Q: What does r²SCAN+rVV10 give for the etch step SF4(g) → 2 F (each on 1 In) + SF2 (on 1 As) (SF4 breaking its S-F bond) on clean (110) surface of InAs (periodic surface cell, 1.57 nm² in area) (remark: the saddle may be that of another motion)?
A: The Bader charge of the reacting S atom at the transition state is 2.04 e and the Bader charge of the reacting F atom at the transition state is -0.71 e.